cubic carbon (C) in Fd-3m, Be substitutional (Be_C), +1 charge state with 3 unpaired e⁻
functional: hybrid DFT (HSE06)
remark: from a small supercell, whose images affect the defect strongly
nearest-neighbor Be–C distance: 1.69 Å
Be–C stretching force constant for the nearest C atom: 14.6 eV/Å²
2nd to 4th shortest Be–C interatomic distance: 1.70 Å
Be–C stretching force constant for the 2nd to 4th nearest C atoms: 11.1 eV/Å²